Calculated properties

Task: estimate the r²SCAN+U shifted to the HSE06 gap result for Ba$_{2}$Ni(PO$_{4}$)$_{2}$ (space group P2$_{1}$/c).
Answer: photon energy at which the direct absorption coefficient reaches 1 μm⁻¹ 5.61 eV, calculated absorption threshold measured from the band-gap energy 0.01 eV, photon energy at which the direct absorption coefficient reaches 10 μm⁻¹ 6.90 eV, direct absorption coefficient at 589 nm 0.00 per μm and photovoltaic efficiency limit of a 0.5 μm film from direct optical transitions 0.0 %

Q: What does r²SCAN+rVV10 shifted to the HSE06 gap give for RbPaCl$_{5}$ (space group C2/c)?
A: The photon energy at which the direct absorption coefficient reaches 1 μm⁻¹ is 4.53 eV, the calculated absorption threshold measured from the band-gap energy is 1.24 eV, the photon energy at which the direct absorption coefficient reaches 10 μm⁻¹ is 6.62 eV, the direct absorption coefficient at 589 nm is 0.00 per μm and the photovoltaic efficiency limit of a 0.5 μm film from direct optical transitions is 0.3 %.